DFT results

At the MACE-MPA-0 (machine-learned potential) level, an As dopant on a N site in CN₂Ti₆ [P4₂/mnm] (substitution level 1/8) shows a substitution energy E_sub of 4.3 eV.